With hybrid DFT (HSE06), we obtain for Ag2HfSeO6 (Fm-3m, No. 225) (remark: doubtful: two programs disagree under PBEsol) a reciprocal of the direction-averaged inverse hole effective mass of 1.996 mₑ.
With DFT (r2SCAN), we obtain for SrCa2MoN4 (Pmn21) (at 8 GPa) a reciprocal of the direction-averaged inverse hole effective mass of 1.767 mₑ.
With HSE06+D3, we obtain for C9H11ClN2O (P-1, No. 2) (pressure: 1.5 GPa) (remark: doubtful) a reciprocal of the direction-averaged inverse hole effective mass of 1.620 mₑ.
Calculations on SrSc2HfO6 (P4/mmm, No. 123) with DFT (r2SCAN) yield a reciprocal of the direction-averaged inverse hole effective mass of 1.057 mₑ.
Calculations on MgCu2SiS4 (Pmn21, No. 31) (+1.5% (100) biaxial strain, out-of-plane dimension fixed) with DFT (r2SCAN) yield a reciprocal of the direction-averaged inverse hole effective mass of 0.952 mₑ, an E_strained − E_unstrained of 4.100 meV/atom and an avg. in-plane stress (+ = tension) of 2.509 GPa.
Calculations on C3H6MoN2O6 (P21/m, No. 11) (pressure: 3 GPa) with DFT-LDA (remark: doubtful) yield a reciprocal of the direction-averaged inverse hole effective mass of 4.675 mₑ.
Calculations on Sr2ScAuO6 (Fm-3m, No. 225) (pressure: 3 GPa) with DFT (PBEsol) (remark: doubtful) yield a reciprocal of the direction-averaged inverse hole effective mass of 2.068 mₑ.
Calculations on WSSe (P3m1) (-0.75% biaxial strain in the (0001) plane) with r2SCAN+D3(BJ) yield a reciprocal of the direction-averaged inverse hole effective mass of 0.872 mₑ, an E_strained − E_unstrained of 1.953 meV/atom and an avg. in-plane stress (+ = tension) of -2.113 GPa.